First-principles data

| Compound | Space group | Functional | Result |
|---|---|---|---|
| tetragonal SrRu₂As₂ | I4/mmm | r2SCAN meta-GGA | formation energy from the elements -0.77 eV/atom |
| SbTe2F6 | P-1 | r2SCAN+rVV10 | compression modulus 21 GPa |
| Rh5Ge3 | Pbam | r2SCAN meta-GGA | shear elastic modulus 61 GPa; Young modulus 165 GPa |
| monoclinic AuIn₃O₆ | C2/m | HSE06 hybrid DFT | calculated energy gap 1.44 eV |